formula	symmetry	case	functional	remark	relative volume change [%]
rhombohedral Ga₂TeSe	No. 160	under 8 GPa	PBE+D3(BJ)	-	-14.79
tetragonal TiZrSn₂O₆	No. 123	under 4 GPa	PBEsol	-	-2.143
tetragonal InCd₂SbO₂	No. 139	under 7.5 GPa	PBEsol	-	-7.079
tetragonal MnBaPAs	No. 139	under 2 GPa	PBEsol	-	-3.294
Ta2NbC3	P-3m1	at 1.5 GPa	PBE	-	-0.469
hexagonal VTaN₂	No. 174	under 3 GPa	PBE	-	-1.031
Li5NCl2	R-3m	at 3 GPa	PBEsol	-	-6.347
tetragonal ZnSn₂CuO₄	No. 99	under 2 GPa	r2SCAN+D3(BJ)	-	-3.943
AlVO2Se2	P-6m2	at 4 GPa	PBE+D3(BJ)	-	-5.484
rhombohedral TiZr₂HfSe₈	No. 160	under 2 GPa	PBEsol	-	-2.375
hexagonal SnTi₂	No. 194	under 7.5 GPa	PBEsol	-	-5.140
AuInSTe	R3m	at 4.5 GPa	PBE	-	-9.588
rhombohedral Nb₅TaN₆	No. 155	under 9 GPa	PBE	-	-2.650
tetragonal InCuGdO₄	No. 107	under 2 GPa	PBEsol	-	-1.252
trigonal Sn₄MoS₁₀	No. 164	under 4 GPa	rVV10	-	-8.192
trigonal Al₁₀MoW	No. 149	under 4 GPa	PBE	-	-3.002
hexagonal Cu₅W	No. 182	under 9 GPa	r2SCAN	-	-4.215
CdZnS2	P-4m2	at 3 GPa	PBEsol	-	-3.880
InF3	R-3c	at 12 GPa	r2SCAN	-	-17.72
SnGe	I-4m2	at 4 GPa	PBEsol	-	-5.109
rhombohedral sodium indate (NaInO₂)	No. 166	under 10 GPa	PBE	-	-8.736
tetragonal Nb₂VGeSi₅	No. 107	under 3 GPa	PBE	-	-1.771
rhombohedral AlInZn₃O₆	No. 160	under 10 GPa	PBEsol	-	-6.075
dolomite-type CaB₂SnO₆	-	under 16 GPa	PBE	-	-10.69
La2GaAlO6	P4/mmm	at 5 GPa	PBEsol	-	-2.327
rhombohedral Cd₄SrS₅	No. 166	under 1.5 GPa	PBEsol	-	-1.866
ilmenite-type manganese metagermanate	-	under 10 GPa	r2SCAN	-	-4.744
tetragonal palladium sulfide	-	under 6 GPa	r2SCAN	-	-4.201
tetragonal InAuBa₂Cl₈	No. 99	under 1 GPa	PBE+D3(BJ)	-	-4.770
trigonal Sn₂Si₄C₃Ge₃	No. 156	under 1 GPa	rev-vdW-DF2	-	-1.376
HgZnS2	P3m1	at 1 GPa	r2SCAN	-	-1.474
trigonal manganese iodide (MnI₂)	No. 164	under 6 GPa	rev-vdW-DF2	not the ground state	-16.05